{"compound": "ordered ZnTe0.5S0.5", "space_group": "P-4m2, no. 115", "method": "PBE+D3(BJ)", "ΔE_mix vs. F-43m ZnTe and F-43m ZnS [meV per atom]": 59.00}